Simulation summary

crystal & space group & case & method & remark & result \\
\hline
H3PO4-induced splitting of Si(NH2)3-NHCH3 (SiCN model cluster) at its Si–N bond under aqueous conditions & - & associative pathway, 3 additional explicit waters, etchant concentration 1 mol/L & PBE0-D3(BJ)/SMD//B3LYP-D4 & this method missed its lab check & Gibbs energy ΔG at 25 °C of the third intermediate (an adduct) referenced to infinitely separated reactants -87.9 kJ mol⁻¹; Gibbs free energy change at 25 °C on going from the separated reactants to transition state 4 (breaking of the Si-N bond) -46.6 kJ mol⁻¹; product-complex free energy at 25 °C, referenced to the free reactants -149.5 kJ mol⁻¹ \\
dissociation of PdI⁻ into Pd and I⁻ in the gas phase & - & - & ωB97M-V//ωB97X-D3(BJ) & not checked against measurements; includes a large, rough spin-orbit shift & E_diss at 0 K 1.14 eV \\
Σ35 (513)[11-2] symmetric tilt grain boundary in rock-salt TiN & - & - & RPBE & not checked against measurements & W_sep (work of separation) 2.12 J/m2 \\
Si2H6 on a-Si3N4 with 4.3 NH2 and 4.3 NH per nm² & - & coverage 0.86 × 10¹⁴ cm⁻², molecular state & HSE06-D3//r²SCAN+rVV10 & not checked against measurements; one small patch, and a learned potential made the glass; the surface is metastable, as it has a lower form & binding energy to the surface (negative if bound) -0.65 eV \\
InGaZnO4 (IGZO) & P2/m, no. 10 & Li_Zn–N_O center, row-ordered Ga/Zn, q = +1, S = 1/2, O site coordinated by 2 Ga and 2 Zn (mean distance 2.03 Å), approximately C1 symmetry & r²SCAN on HSE06 geometries & this charge is never the stable one & spin population summed over all Ga atoms 0.01 electrons; spin population summed over all In atoms 0.00 electrons; spin population summed over all Li atoms 0.00 electrons; spin population summed over all N atoms 0.51 electrons; spin population summed over all O atoms 0.44 electrons; spin population summed over all Zn atoms 0.04 electrons \\
Σ5 (310)[001] symmetric tilt grain boundary in fluorite CoSi2 & - & - & RPBE & not checked against measurements; may include another fault beside the boundary; a lower structure may exist & grain boundary energy 1.019 J/m2 \\
wurtzite Al0.67Sc0.33N with Be on 8.33% of the cation sites and O on 8.33% of the anion sites & - & stress-free, one quasi-random Al28Sc16Be4N44O4 cell & DFT-PBEsol & not checked against measurements & lattice parameter a 3.262 angstrom; lattice parameter c 4.922 angstrom \\
amorphous mixed oxide of indium, gallium and zinc in the atomic proportions 5:1:3 & - & In atom (with a share of the trapped electrons; neighbours O at 2.08, 2.10 and 2.20 Å; nearest metal Zn at 2.64 Å; 3.13 Å from the defect) at interstitial H (charge -1; as a hydroxyl; nearest metals Ga at 2.4 Å, Ga at 2.5 Å, In at 2.6 Å, Zn at 3.0 Å and In at 3.1 Å) & LAK ΔSCF on r²SCAN geometries & not checked against measurements; a learned potential made the glass; it may ionize in a larger cell; metals trap two of the electrons, and in HSE06 such forms are almost never as stable as charge +1; includes a lasting rearrangement of the glass; without the cell's charged background, about 0.2 eV higher per unit of positive charge & In 3d binding energy relative to the average for indium in the defect-free film -0.73 eV \\
clean (110) facet of W & - & reaction pyrrole → C4H4N* + H* (by C-H scission), 1.13 nm² surface unit cell & optB88-vdW//r²SCAN+rVV10 & not checked against measurements & reaction energy before product desorption, relative to the separated reactants -2.41 eV \\
surface-fluorinated monoclinic HfO2(-111) (F coverage: 18.3 atoms/nm²) & - & top Hf atom (originally bonded to already come out onto the surface, 6.3 Å from its site, and has 6 F) carrying 2 HCOO (the surface has 2 F fewer), on a reconstructed surface, cell area 1.31 nm² & r²SCAN+rVV10 & the surface has many rebuilt forms, and lower ones may exist; the surface is metastable, as it has a lower form & Bader partial charge on the hafnium atom 2.85 e; Σq_Bader over the ligands -1.35 e; outward displacement of the Hf atom 0.05 angstrom; shortest bond length between the Hf atom and the surface 2.16 angstrom; number of remaining Hf–surface bonds 2 \\
Ti-substituted Pca2₁ HfO2, 3.12% of cation sites & - & fully relaxed (zero stress), one Hf31TiO64 SQS realization, single ferroelectric domain, Voigt axes 1 ∥ long lattice vector and 3 ∥ P counted from fluorite & DFT-HSE06 & not checked against measurements & e33 -1.53 C/m²; e31 -2.43 C/m²; e32 -1.70 C/m²; e15 -0.45 C/m²; e24 0.49 C/m² \\
the reaction Al(CH3CH(CH2)CH3)2(Cp)* → Al(CH3CH(CH2)CH3)2* + (Cp)* on Al-terminated RuAl(100) & - & - & r²SCAN+rVV10//rev-vdW-DF2 & the same calculation in rev-vdW-DF2 missed its lab check; no saddle, and the path may rise further & ΔE_max of the proposed path vs. adsorbed reactant 0.19 eV; barrier along the proposed path, relative to the gas-phase reactant -1.60 eV \\
gas-phase ion-pair formation e⁻ + GaMe2(NEt2) → GaMe2⁻ + NEt2⁺ (rearranged) + e⁻ & - & - & r²SCAN-D4//ωB97X-D3(BJ) & not checked against measurements & thermochemical threshold Eth(0 K) 7.51 eV \\
amorphous In-Ga-Zn oxide (In:Ga:Zn = 2:1:3) & - & O atom (bonded to 1 In and 3 Zn; 3.91 Å from the defect) at an O vacancy (charge 0; the missing O was bonded to 1 In, 2 Ga and 1 Zn; nearest metals Ga at 1.5 Å, In at 1.9 Å, Zn at 2.0 Å, Ga at 2.4 Å and In at 3.2 Å) & DFT-r2SCAN & not checked against measurements; a learned potential made the glass; with the core hole its sign may differ & initial-state ΔBE(O 1s) vs. the O mean in the defect-free film -0.54 eV; initial-state O 1s core-level shift (CLS) from the same atom's binding energy in the pristine structure -0.09 eV \\
amorphous mixed oxide of indium, gallium and zinc in the atomic proportions 3:1:2 & - & O atom (bonded to 1 Ga and 3 Zn; 2.96 Å from the defect) at an O vacancy (charge +2; the missing O was bonded to 1 In, 1 Ga and 2 Zn; nearest metals Zn at 2.6 Å, Zn at 2.9 Å, Ga at 3.1 Å, In at 3.1 Å and In at 3.4 Å) & HSE06 on r²SCAN geometries & such values missed their lab check; a learned potential made the glass; includes a lasting rearrangement of the glass & ¹⁷O QCC (C_Q) 3.39 MHz \\
*SiCl2I → *SiClI + *Cl on NiSi2(111) (Si-terminated) & - & - & r²SCAN+rVV10//rev-vdW-DF2 & the same calculation in rev-vdW-DF2 missed its lab check & activation energy from the adsorbed reactant 0.97 eV \\
a Si vacancy near the interface of SiO2 on the polar faces of 4H-SiC & - & 0.7 Å into the 4H-SiC from interface 1, the Si face, (0001), of 4H-SiC against SiO2, at a site bonded to 3 C + 1 O & DFT-HSE06 & one site in one model; the defect moves or rebonds away from this site & total spin magnetization in charge state 0 0.00 Bohr magnetons; minimum C–C distance across the vacancy (q = 0) 1.59 angstrom \\
gas-phase dissociative ionization e⁻ + Hf(EtCp)(NMe2)3 → Hf(EtCp)(NMe2)2⁺ (rearranged) + NMe2 + 2 e⁻ & - & - & r²SCAN-D4//ωB97X-D3(BJ) & not checked against measurements & thermochemical threshold Eth(0 K) 8.53 eV \\
reduced-density amorphous SiO2 & - & reaction Si-O + H2O → Si-OH + H-O of one molecule with one Si-O bond, site-averaged over 3 representative bonds & PBE0-D3(BJ) on r²SCAN+rVV10 geometries & barely checked against measurements; the glass is a bond-switching model; probably about 0.2 eV too low, to judge by coupled cluster on molecules & TS energy (relative to the isolated molecule and bare glass) 1.37 eV; ΔE‡ relative to the molecule's lowest minimum beside the bond 1.65 eV \\
reaction Ru(PhEt)(chd)* → Ru(cyclo[C(CHCH3)CHCHCHCHCH])(chd)* + H* on Ru(10-11) & - & PhEt: ethylbenzene, chd: 1,3-cyclohexadiene & rev-vdW-DF2 & this method puts whole depositions too far uphill & energy change of the surface reaction, each species adsorbed on its own -3.48 eV \\
bare Ru(0001) vs. methylated amorphous SiO2 standing in for SiOCH, σ(Si-CH3) = 2.8 nm⁻², σ(OH) = 1.4 nm⁻² & - & initial uptake of bis(ethylcyclopentadienyl)ruthenium after the inhibitor 1-hexyne (100 Pa; a full layer wherever it stays), at 10 Pa precursor & transition-state theory on rev-vdW-DF2//r²SCAN+rVV10 (no better than guessing on published processes) & this method missed its lab check on sticking probabilities; first steps on ideal surfaces, not a film's selectivity; one patch of a glass that a learned potential made; the slab may have a lower form; this approach missed its lab check on selectivity; uptake on Ru(0001) is rough; uptake on SiOCH may be too high & log10 of the relative uptake rate on Ru(0001) versus SiOCH at 250 °C -35.0; log10 of the relative uptake rate on Ru(0001) versus SiOCH at 350 °C -30.1 \\
the aqueous cleavage of the Si-N bond of SiH2(NH2)-NHSiH3 (a cluster model of hydrogen-rich nitride or polysilazane) by acid hydrolysis with H3O⁺ & - & 3 further explicit waters, etchant at 1 mol/L, associative path & PBE0-D3(BJ)/SMD//B3LYP-D4 & this method missed its lab check; the change with temperature is unreliable; probably overstates the barrier, as another protonated group would leave first; rough, as its top isn't a saddle; ωB97M-V's Si-N barriers are far below those from measured etch rates & log₁₀(k_TST/s⁻¹) per bond (80 °C, [etchant] = 1 M) 9.3; log₁₀(k_TST/s⁻¹) per bond (160 °C, [etchant] = 1 M) 10.2 \\
F⁻-induced Si–N bond scission in SiF3-NHSiH3 (a cluster representing silicon nitride) in water & - & 1 further explicit water, etchant at 1 mol/L, associative path & LC-ωPBE-D3(BJ)/SMD//B3LYP-D4 & this method missed its lab check; another path, with a much lower barrier, may be taken instead; with so few waters the separated reactants lie too high, so the etchant seems too reactive; ωB97M-V's Si-N barriers are far below those from measured etch rates & largest free energy barrier at 25 °C measured from the reactants or any preceding minimum 67.2 kJ mol⁻¹; log₁₀(k_TST/s⁻¹) per bond (25 °C, [etchant] = 1 M) 1.0 \\
hydrogen-passivated silicon (001) 2×1 surface having SB steps without rebonded edge atoms & - & reaction SnCl4(g) + H* → SnCl3* + HCl(g) (exchange with a surface group; the two bonds swap partners) at a surface Si atom at a step's edge, surface cell area 4.73 nm² & RPBE//r²SCAN+rVV10 & not checked against measurements & activation energy from the adsorbed state 2.24 eV; ETS relative to separated reactants 2.46 eV; reverse activation energy from the adsorbed products 1.82 eV; Ea,overall incl. desorption (largest energy increase from any state to a later one) 2.46 eV \\